First-principles data

Task: estimate the EAM (force field) result for the (100) facet of CoAl6 (space group #139) (4.2 Å thin film).
Answer: surface energy per unit area 1.2 J m⁻²

Task: estimate the DFT (PBEsol) result for the (010) facet of BAlN2 (space group #31) (15.1 Å thin film).
Answer: surface energy per unit area 5.7 J m⁻²

Task: estimate the revPBE result for the (11-20) facet of MgCu3 (space group #166) (5.4 Å thin film) (remark: doubtful: it includes the strain energy of another functional's geometry).
Answer: surface energy per unit area 1.1 J m⁻²

Task: estimate the DFT (LDA) result for the (11-20) facet of Ga2AlP3 (space group #156) (5.8 Å thin film) (remark: doubtful: it includes the strain energy of another functional's geometry).
Answer: surface energy per unit area 1.1 J m⁻²

Task: estimate the SevenNet-l3i5 (machine-learned potential) result for the (100) facet of ordered Ga0.8Al0.2P (space group #44) (7.8 Å thin film).
Answer: surface energy per unit area 0.7 J m⁻²

Task: estimate the DFT (PBE) result for the (110) facet of ordered Sn0.5Si0.5O2 (space group #141) (9.3 Å thin film).
Answer: surface energy per unit area 0.9 J m⁻²

Q: What does DFT (PBEsol) give for the (001) facet of cristobalite-type GeO2 (space group #92) (5.4 Å thin film)?
A: The surface energy per unit area is 1.6 J m⁻².

Q: What does PET-OMat-S (machine-learned potential) give for the (100) surface of Zr2Si3Ge (space group C2) (9.0 Å film)?
A: The surface energy per unit area is 1.5 J m⁻².

Q: What does MACE-MPA-0 (machine-learned potential) give for the (010) facet of Pb3HgSeTe3 (space group #38) (12.1 Å thin film)?
A: The surface energy per unit area is 0.1 J m⁻².

Task: estimate the DFT (r2SCAN) result for the (010) surface of MgCdHgTe3 (space group Imm2) (4.6 Å film).
Answer: surface energy per unit area 0.2 J m⁻²

Task: estimate the r2SCAN+D3(BJ) result for the (11-20) facet of wurtzite InN (9.0 Å thin film) (remark: doubtful: it includes the strain energy of another functional's geometry).
Answer: surface energy per unit area 1.7 J m⁻²

Task: estimate the Vashishta (force field) result for the (10-10) surface of α-quartz SiO2 (space group P3221) (11.4 Å film).
Answer: surface energy per unit area 0.3 J m⁻²
When it is measured, the surface energy is 1 J/m² (quartz, single crystal, (10-10) face).

Task: estimate the PET-MAD-S 1.6 (machine-learned potential) result for the (100) facet of Re3Ir (space group #139) (7.7 Å thin film).
Answer: surface energy per unit area 3.8 J m⁻²

Task: estimate the PET-OMat-S (machine-learned potential) result for the (100) facet of Co2ZrSi2 (space group #139) (5.6 Å thin film).
Answer: surface energy per unit area 2.4 J m⁻²

Q: What does RPBE give for the (010) facet of ordered Ta0.25Nb0.75Ru (space group #65) (12.0 Å thin film) (remark: doubtful: it includes the strain energy of another functional's geometry)?
A: The surface energy per unit area is 2.8 J m⁻².

Q: What does PW91 give for the (110) surface of TiTaO4 (space group I41md) (4.7 Å film) (remark: doubtful: it includes the strain energy of another functional's geometry)?
A: The surface energy per unit area is 1.0 J m⁻².

Q: What does DFT (PBE) give for the (010) facet of Ta2O5 (space group #59) (13.1 Å thin film)?
A: The surface energy per unit area is 0.6 J m⁻².

Q: What does PET-OMAD-S (machine-learned potential) give for the (001) facet of NiB (space group #63) (5.9 Å thin film)?
A: The surface energy per unit area is 2.6 J m⁻².

Task: estimate the DFT (LDA) result for the (001) facet of B20 RuSi (9.5 Å thin film) (remark: doubtful: it includes the strain energy of another functional's geometry).
Answer: surface energy per unit area 2.5 J m⁻²

Q: What does DFT (LDA) give for the (001) surface of MnGe (space group P213) (4.8 Å film) (remark: doubtful: it includes the strain energy of another functional's geometry)?
A: The surface energy per unit area is 1.7 J m⁻².

Task: estimate the DFT (PBEsol) result for the (10-10) facet of wurtzite ZnO (space group #186) (8.4 Å thin film).
Answer: surface energy per unit area 1.0 J m⁻²

Task: estimate the DFT (PBEsol) result for the (11-20) facet of B2NP (space group #156) (5.8 Å thin film).
Answer: surface energy per unit area -0.2 J m⁻²

Task: estimate the DFT (PBEsol) result for the (110) facet of D03 TaW3 (4.5 Å thin film).
Answer: surface energy per unit area 3.3 J m⁻²

Task: estimate the PBE+D3 result for the (11-20) facet of In3P2As (space group #156) (4.2 Å thin film) (remark: doubtful: it includes the strain energy of another functional's geometry).
Answer: surface energy per unit area 0.6 J m⁻²